Simulation summary

Compound  Symmetry  Theory  Remark  me* [m0]
CSe2  P4_2/mnm, tetragonal  r2SCAN meta-GGA  -  1.29
C4H5IN2O  P-1, triclinic  GLLB-SC  doubtful  1.70